Calculated properties

At the DFT (r2SCAN) level, La2Pd3AuP4 in P-4m2, no. 115 shows a density of states at the Fermi level with spin-orbit coupling of 0.28 per eV per atom.

According to DFT (r2SCAN), Hf2NiN in Cmcm, no. 63 has a density of states at the Fermi level with spin-orbit coupling of 0.53 per eV per atom and an atomization energy per atom with SOC of 6.48 eV atom⁻¹.

At the DFT (r2SCAN) level, Sr2Ag4InSn3 in P-4m2, no. 115 shows a density of states at the Fermi level with spin-orbit coupling of 0.41 per eV per atom.

According to DFT (r2SCAN), Sc2SnGe in P21/m has a density of states at the Fermi level with spin-orbit coupling of 0.48 per eV per atom.

At the DFT (r2SCAN) level, LaMgPt in P-62m, no. 189 shows a density of states at the Fermi level with spin-orbit coupling of 0.78 per eV per atom and an atomization energy per atom with SOC of 4.51 eV atom⁻¹.

According to DFT (r2SCAN), TaV2Al in P4/mmm, no. 123 has a density of states at the Fermi level with spin-orbit coupling of 0.25 per eV per atom and an atomization energy per atom with SOC of 5.35 eV atom⁻¹.

At the DFT (r2SCAN) level, Sc5RuPt4 in P4/mmm, no. 123 shows a density of states at the Fermi level with spin-orbit coupling of 0.48 per eV per atom and an atomization energy per atom with SOC of 5.84 eV atom⁻¹.

At the DFT (r2SCAN) level, Mg7Sn5 in C2/m, no. 12 shows a density of states at the Fermi level with spin-orbit coupling of 0.27 per eV per atom.

At the DFT (r2SCAN) level, Mg4NiPt5 in P4/mmm shows a density of states at the Fermi level with spin-orbit coupling of 0.44 per eV per atom and an atomization energy per atom with SOC of 4.41 eV atom⁻¹.

At the DFT (r2SCAN) level, Th2Ni7 in R-3m, no. 166 shows a density of states at the Fermi level with spin-orbit coupling of 0.77 per eV per atom.

At the r²SCAN+rVV10 level, Sn4As6P in Cc shows a density of states at the Fermi level with spin-orbit coupling of 0.27 per eV per atom.

According to DFT (r2SCAN), A15 Zr3Au in Pm-3n has a density of states at the Fermi level with spin-orbit coupling of 0.91 per eV per atom.

According to DFT (r2SCAN), Sc3PtGa5 in P-62m, no. 189 has a density of states at the Fermi level with spin-orbit coupling of 0.24 per eV per atom.

According to DFT (r2SCAN), Sr8RhAu2 in C2/m has a density of states at the Fermi level with spin-orbit coupling of 0.64 per eV per atom.

At the DFT (r2SCAN) level, SmPtGa in Pnma, no. 62 shows a density of states at the Fermi level with spin-orbit coupling of 0.52 per eV per atom.

According to DFT (r2SCAN), YPdCuSn in F-43m, no. 216 has a density of states at the Fermi level with spin-orbit coupling of 0.32 per eV per atom.

According to DFT (r2SCAN), TaCoNiRu in Pmmm, no. 47 has a density of states at the Fermi level with spin-orbit coupling of 0.53 per eV per atom and an atomization energy per atom with SOC of 5.96 eV atom⁻¹.

According to DFT (r2SCAN), CoRh3Pt12 in P4/mmm, no. 123 has a density of states at the Fermi level with spin-orbit coupling of 1.21 per eV per atom and an atomization energy per atom with SOC of 5.18 eV atom⁻¹.

At the DFT (r2SCAN) level, Ta2V3Ge in R-3m, no. 166 shows a density of states at the Fermi level with spin-orbit coupling of 0.86 per eV per atom.

At the DFT (r2SCAN) level, Pd3Ag2Au in P2_1/m, no. 11 shows a density of states at the Fermi level with spin-orbit coupling of 0.54 per eV per atom.

At the DFT (r2SCAN) level, Er3Os4Ge13 in Pm-3n, no. 223 shows a density of states at the Fermi level with spin-orbit coupling of 0.34 per eV per atom.

At the DFT (r2SCAN) level, Pt2Ag5Au5 in C2/m shows a density of states at the Fermi level with spin-orbit coupling of 0.26 per eV per atom.

According to DFT (r2SCAN), PdPt2Sn4 in C2/m, no. 12 has a density of states at the Fermi level with spin-orbit coupling of 0.38 per eV per atom.

At the r²SCAN+rVV10 level, Y8ZnGe3Te4 in R-3m, no. 166 shows a density of states at the Fermi level with spin-orbit coupling of 0.35 per eV per atom.